When the etch step (*Si)2(*SiBr)SiBr + H2O(g) + H2O(g) → (*Si)2(*SiBr)Si(OH) + HBr(g) + H2O(g) (H2O replacing Br, with a second H2O as the proton's relay) on (2×1)-reconstructed Si(100) surface with each dimer atom capped by a single Br (supercell cross-section 1.18 nm²) is calculated with HSE06-D3(BJ)//r²SCAN+rVV10 (remark: r2SCAN+rVV10 missed its lab check on barriers), the E$_{a}$ (from the adsorbed state) is 0.69 eV, the TS energy relative to isolated reactants is 0.12 eV, the backward barrier from the surface-bound products is 0.57 eV and the overall energy barrier (largest increase from any state to a subsequent one, including desorption) is 0.88 eV.
We ran rev-vdW-DF2//r²SCAN+rVV10 on the reaction O-InMe(dmp)* + H2O → O-In(OH)(dmp)* + CH4 (co-reactant's ligand exchange; following O-H* + InMe2(dmp) → O-InMe(dmp)* + CH4; the grafted In is bonded to one O of the surface; dmp = 3-dimethylaminopropyl) on SiO$_{2}$(101) (α-cristobalite, 4.9 single silanols/nm²) (slab area 1.63 nm² per cell) (remark: r2SCAN+rVV10 missed its lab check on barriers) and found that its activation energy E$_{a}$ measured from the adsorbed state is 1.23 eV, its TS energy relative to isolated reactants is 0.57 eV and its backward activation energy from the adsorbed product complex is 1.43 eV.
When the etch step (*N)2(*NH)Si(OH) + H2O(g) → (*N)2Si(OH)2···*NH2 (H2O adding across the Si-N back bond (to *NH)) on amorphous Si$_{3}$N$_{4}$ functionalized with NH$_{2}$ (4.3/nm²) and NH (4.3/nm²) (at the Si initially bonded to O (1.64 Å) and three N (1.71, 1.79 and 1.86 Å), 1.16 nm² cell) is calculated with rev-vdW-DF2//r²SCAN+rVV10 (remark: r2SCAN+rVV10 missed its lab check on barriers; its edge-sharing tetrahedra may be unusually reactive; one patch of a glass that a learned potential made; one site of one small amorphous model; other bonds change too; the surface is metastable, as it has a lower form), the E$_{a}$ (from the adsorbed state) is 1.97 eV, the TS energy relative to isolated reactants is 1.29 eV and the activation energy of the reverse reaction is 2.28 eV.
We ran r²SCAN+rVV10 on the etch step (*Ge)2(*GeH)Ge(OH) + HBr(g) → (*Ge)2GeBr(OH) + *GeH2 (HBr breaking the Ge-Ge dimer bond) on (100)-oriented germanium (2×1 surface, 1 OH + 1 H on each dimer, all OH on one side of the dimer row) (at the Ge whose 2.51 Å bond ruptures, initially bound to O at 1.80 Å and to Ge at 2.44, 2.45 and 2.51 Å, lateral cell area 1.28 nm²) (remark: this method missed its lab check on barriers; a higher saddle may lie on the way; a proton is already shared or passed in the adsorbed state) and found that its E$_{a}$ (from the adsorbed state) is 1.61 eV.
We ran RPBE//r²SCAN+rVV10 on the reaction OH* + EtOH → OEt* + H2O (surface group's replacement) on hydroxylated anatase TiO$_{2}$(001) surface with a terminal OH density of 4.7 nm⁻² (periodic surface cell, 1.28 nm²) (remark: not checked against measurements) and found that its E$_{a}$ from the adsorbed state is 1.07 eV, its E$_{TS}$ relative to separated reactants is 0.73 eV, its backward barrier from the adsorbed products is 0.19 eV and its overall energy barrier including desorption (largest rise from any state to a later one) is 1.07 eV.
When the reaction H* + H* → H2(g) (recombinative desorption) at two top atoms that face each other across a trough (Al-H and N-H) on otherwise adsorbate-free AlN(10$\bar{1}$0) surface (periodic surface cell, 1.23 nm²) is calculated with rev-vdW-DF2//r²SCAN+rVV10 (remark: r2SCAN+rVV10 missed its lab check on barriers), the ΔE‡ is 1.07 eV, the backward barrier from the adsorbed products is 0.02 eV and the overall energy barrier including desorption (largest rise from any state to a later one) is 1.26 eV.